crystal	symmetry	method	result
NbO2	C2	DFT-r2SCAN	ε″ (interband, 3 eV) 3.5; ε″ (interband, 5 eV) 4.0
Au<sub>8</sub>ZnAl<sub>2</sub>	C2/m, #12	DFT-r2SCAN	ε″ (interband, 0.5 eV) 67; ε″ (interband, 0.75 eV) 48; ε″ (interband, 1 eV) 49; ε″ (interband, 1.25 eV) 52; ε″ (interband, 1.5 eV) 41; ε″ (interband, 2 eV) 21
ZrCu8In3	R3m	DFT-r2SCAN	ε″ (interband, 0.5 eV) 69; ε″ (interband, 0.75 eV) 65; ε″ (interband, 1 eV) 77; ε″ (interband, 1.25 eV) 64; ε″ (interband, 1.5 eV) 45; ε″ (interband, 2 eV) 24
La<sub>5</sub>ZnTe<sub>4</sub>	I4/m, #87	r²SCAN+rVV10	ε″ (interband, 3 eV) 5.0; ε″ (interband, 5 eV) 7.5